Simulation summary

Task: estimate the r2SCAN+U+rVV10 result for MnAgSbO₄F₂ in P1̄, No. 2 (remark: the magnetic order is undecided).
Answer: maximum local magnetic moment 2.54 Bohr magnetons, magnetization 0.00 T and min(E_non-FM) − EFM -8.2 meV per magnetic atom

Task: estimate the HSE06+D3 result for Ru₂Hg₂O₇ in Fd3̄m, No. 227.
Answer: maximum local magnetic moment 1.47 Bohr magnetons, magnetization 0.00 T and min(E_non-FM) − EFM -63 meV per magnetic atom